Calculated properties

HSE06 hybrid DFT gives CsTaO3 (space group Fd-3m) a calculated electronic band gap of 4.59 eV.
r2SCAN meta-GGA predicts that Ti3MgO6 (space group No. 146) has a net magnetization of 0.20 Bohr magnetons per atom.
r2SCAN+rVV10 predicts that CdBiO2Br (space group No. 99) has a mean atomic volume of 21.1 Å^3/atom.
r2SCAN meta-GGA predicts that RhPO4 (rhodium phosphate) (space group No. 62) has a calculated electronic band gap of 1.33 eV.
r2SCAN meta-GGA predicts that InBiO4 (space group No. 13) (element: O) has an E_f(V_O) at the surface of 0.33 eV.
r2SCAN meta-GGA predicts that the (001) surface of Ba12Zn11PdZr2S28 (space group Cm) has a surface energy of 0.49 J/m².
r2SCAN meta-GGA gives the (0001) surface of ilmenite-type CuVO3 (space group R-3) (on: cation) an adsorption energy of H2O at a cation site of -0.68 eV, an adsorption energy of NH3 at a cation site of -1.01 eV and an adsorption energy difference (H2O minus NH3) at a metal or metalloid cation site of 0.33 eV.
r2SCAN meta-GGA predicts that the (012) surface of La2PtGe (space group P21/m) has a surface energy of 0.83 J/m².
r2SCAN meta-GGA gives Bi11CmO12(SO3)6 (space group P1) an E_f of -1.44 eV per atom.
r2SCAN meta-GGA gives GaPtMo4N2 (space group No. 10) an E_f of -0.37 eV per atom.
spin-polarised G0W0@r2SCAN (with r2SCAN+U's spin-orbit coupling added) predicts that MnZnF6 (space group No. 148) (start: r²SCAN) has an Eg (r²SCAN+G₀W₀+SOC) of 5.60 eV, a CBM spin splitting (G0W0+SOC, r²SCAN starting point) of 0.35 eV and an E(lowest empty d) − E_CBM (G₀W₀/r²SCAN + SOC) of 0.00 eV.
r2SCAN meta-GGA predicts that Cu18Mg4LaBa (space group No. 187) has a mean atomic volume of 15.0 Å^3/atom.
r2SCAN meta-GGA predicts that Ta7Ni3O20 (space group No. 35) has an E_f of -2.67 eV per atom.
r2SCAN+D3 predicts that OsBr3 (osmium tribromide) (space group No. 193) (remark: the magnetic order is undecided) has a net magnetization of 0.05 Bohr magnetons per atom.
r2SCAN meta-GGA predicts that Co3IrSi2P2 (space group P21) has a ρ of 8.37 g/cm³, an energy relative to competing phases of 28 meV per atom, an atomisation energy per atom of 5.23 eV per atom and a N(EF) of 0.19 per eV per atom.
r2SCAN, against HSE06's band edges gives H_i in TaAg3Te3Se (space group No. 160) a donor ionization energy ΔED from the conduction band edge of 1.39 eV, an acceptor transition level relative to the valence band maximum of 0.70 eV, a depth ΔE of the deepest defect level from the closer of Ec and Ev of 0.70 eV and a defect formation energy of interstitial hydrogen in the +1 charge state for EF at the top of the valence band of 1.55 eV.
G0W0 with spin-orbit coupling predicts that Na3Ca2NbO6 (space group Fddd) has a calculated electronic band gap of 6.15 eV.
r2SCAN meta-GGA predicts that the (110) surface of Zr5Ir3Au7 (space group I4mm) has a vacuum work function of 4.41 eV.
r2SCAN, Reuss's bound at 300 K predicts that CuV2O6 (copper metavanadate) (space group No. 14) has a bulk modulus in the Reuss approximation at T = 300 K from the r2SCAN meta-GGA of 25.5 GPa.
HSE06 hybrid DFT gives ScKSe2 (space group No. 194) a calculated minimum vertical gap between the valence and conduction bands of 3.15 eV, a calculated band gap including spin-orbit coupling of 2.20 eV, a ρ of 3.84 g/cm³ and an energy relative to competing phases of -117 meV per atom.
r2SCAN meta-GGA predicts that ZrTiCo4 (space group F-43m) has a compression modulus of 170 GPa.
r2SCAN+U+rVV10 gives MgV2F12 (space group R-3) a compression modulus of 23 GPa.
r2SCAN meta-GGA predicts that the (001) surface of PbGe51 (space group P1) (remark: may be polar) has a surface energy of 1.00 J/m².
r2SCAN meta-GGA predicts that Na2B5C2N3 (space group C2221) has a compression modulus of 111 GPa.
r2SCAN meta-GGA gives Al4Ti12C9 (space group No. 12) a mean atomic volume of 11.9 Å^3/atom.
DFT-LDA predicts that Si5O25As6 (space group No. 148) has a calculated electronic band gap of 3.85 eV.
r2SCAN meta-GGA gives IrO2H (space group R-3m) a net magnetization of 0.00 Bohr magnetons per atom.
r2SCAN+rVV10 gives a (112)-oriented surface of AuCs2N3 (space group No. 127) a valence band maximum below the vacuum level of 4.48 eV.
HSE06 hybrid DFT gives GaYO3 (space group No. 33) (spin-unpolarized) a mean atomic volume of 13.4 Å^3/atom.
r2SCAN meta-GGA predicts that CsRbSi2Te4 (space group Fmm2) has a net magnetization of 0.00 Bohr magnetons per atom.
r2SCAN meta-GGA predicts that Sn4Zr3HfO12 (space group No. 7) has a mean atomic volume of 14.9 Å^3/atom.
the study of a defect (r2SCAN+rVV10, against HSE06's band edges) predicts that C_N in WSi2N4 (space group No. 166) has an energy of formation of the defect with the Fermi energy at the gap centre, in the growth limit that favours it of 1.19 eV.